First-principles data

Within r²SCAN, Ba$_{2}$MgMoO$_{6}$ (space group P4/mmm) (67% unlike-species pairs, P4/mmm ordering) is found to have a volume of 13.5 Å³ per atom.
Within PET-OMAD-S (machine-learned potential), K$_{2}$InYI$_{6}$ (space group R3) is found to have a volume of 44.6 Å³ per atom.
ordered Si$_{0.5}$Ge$_{0.5}$S$_{2}$ (space group P222$_{1}$) was studied in GGA-PBEsol, where its volume equals 22.5 Å³ per atom.
Within GGA-PBEsol, CuAlF$_{6}$ (space group P$\bar{3}$) (remark: doubtful) is found to have a volume of 11.1 Å³ per atom.